Calculated properties

SrCaCd₂P₃ (No. 8) was studied in PET-OMAD-S (machine-learned potential), where its bulk modulus B_0 equals 56 GPa.
Within DFT-PBEsol, BaCa₂Mg₂Sn₂ (No. 166) is found to have a bulk modulus B_0 of 33 GPa.
Ru₇Rh₂Pt (No. 187) was studied in PET-OMAD-S (machine-learned potential), where its bulk modulus B_0 equals 311 GPa.
Within DFT-PBEsol, Zr₂Al₂Si₂C₅ (No. 166) is found to have a bulk modulus B_0 of 199 GPa.
Sc₃CoAl₃Sn₂ (No. 189) was studied in MACE-MPA-0 (machine-learned potential), where its bulk modulus B_0 equals 81 GPa.
Y7Ir2Te2 (Imm2) was studied in MACE-MPA-0 (machine-learned potential), where its bulk modulus B_0 equals 68 GPa.
BaAu₂Sn (No. 166) was studied in DFT-PBEsol, where its bulk modulus B_0 equals 52 GPa.
Cs₃Tl₂GaO₆ (No. 12) was studied in DFT-r2SCAN, where its bulk modulus B_0 equals 90 GPa.
Li₂Mg₂BiAs (No. 115) was studied in DFT-PBEsol, where its bulk modulus B_0 equals 41 GPa.
Mn₂IrAl (No. 216) was studied in DFT-PBEsol (remark: doubtful), where its bulk modulus B_0 equals 209 GPa.
Within PET-OMAD-S (machine-learned potential), Lu₄CS₃ (No. 65) is found to have a bulk modulus B_0 of 97 GPa.
Within PET-OMat-S (machine-learned potential), AgCd₂AlS₄ (No. 121) is found to have a bulk modulus B_0 of 57 GPa.
Within MACE-MPA-0 (machine-learned potential), Ti3Mn3Cr2 (R-3m) is found to have a bulk modulus B_0 of 178 GPa.
Be₂SeTe (No. 122) was studied in PET-MAD-S 1.6 (machine-learned potential), where its bulk modulus B_0 equals 65 GPa.
Mg₂HgZnSe₄ (No. 121) was studied in DFT-PBEsol, where its bulk modulus B_0 equals 53 GPa.
Within DFT-HSE06, TaV₃Ga₂C₂ (No. 156) is found to have a bulk modulus B_0 of 197 GPa.